Simulation summary

r2SCAN+U+rVV10 run on Na2TlMnCl6 (No. 146) finished: spacing between the uppermost valence band and the next one of like spin = 0.27 eV
r2SCAN run on KBaOsO4 (No. 107) finished: spacing between the uppermost valence band and the next one of like spin = 0.00 eV
r2SCAN+U run on Na2ZnNiF6 (No. 14) finished: spacing between the uppermost valence band and the next one of like spin = 0.11 eV
r2SCAN+rVV10 run on K2Sc2USe6 (C2/m) finished: spacing between the uppermost valence band and the next one of like spin = 0.00 eV
r2SCAN+U run on Sr4Mn3O10 (Cmce) finished: spacing between the uppermost valence band and the next one of like spin = 0.00 eV
r2SCAN run on Rb3KCu2F9 (No. 164) finished: spacing between the uppermost valence band and the next one of like spin = 0.96 eV
r2SCAN run on CaCu2V2O8 (No. 14) finished: spacing between the uppermost valence band and the next one of like spin = 0.00 eV
r2SCAN+U run on Ba3FeO4 (No. 167) finished: spacing between the uppermost valence band and the next one of like spin = 0.00 eV
r2SCAN+U run on Sr3BiMnO6 (No. 14) finished: spacing between the uppermost valence band and the next one of like spin = 0.00 eV
r2SCAN+U run on CrAsO4 (Cmcm) finished: spacing between the uppermost valence band and the next one of like spin = 0.00 eV
r2SCAN run on LaCuTa2O7Cl (P4/mmm) finished: spacing between the uppermost valence band and the next one of like spin = 0.69 eV
r2SCAN run on Rb2PbPdF6 (No. 225) finished: spacing between the uppermost valence band and the next one of like spin = 0.49 eV
r2SCAN+U run on NaCaMn2(HPO4)2(PO4) (C2/c) finished: spacing between the uppermost valence band and the next one of like spin = 0.00 eV
r2SCAN+rVV10 run on Rb2PuI4Br2 (No. 12) finished: spacing between the uppermost valence band and the next one of like spin = 0.05 eV
r2SCAN+U+rVV10 run on CsAgFe2I8 (P-3) finished: spacing between the uppermost valence band and the next one of like spin = 0.02 eV
r2SCAN+U+rVV10 run on Rb3FeBr5 (Ibam) finished: spacing between the uppermost valence band and the next one of like spin = 0.25 eV